Calculated properties

| formula | system | theory | remark | initial-state gallium 1s core-electron binding energy minus its mean value in the film without defects [eV] | initial-state Ga 1s core-level binding energy shift relative to the same atom in the defect-free structure [eV] |
|---|---|---|---|---|---|
| amorphous InGaZnO$_4$ cooled from the melt at 270 K/ps | Ga atom (bonded to 4 O; 3.81 Å from the defect) at interstitial H (charge +1; as a hydroxyl; nearest metals Zn at 2.3 Å, Zn at 2.4 Å, Ga at 2.5 Å, Ga at 2.8 Å and In at 3.2 Å) | r2SCAN | not checked against measurements; a learned potential made the glass; without the cell's charged background, about 0.2 eV higher per unit of positive charge; with the core hole its sign may differ | 0.39 | -0.12 |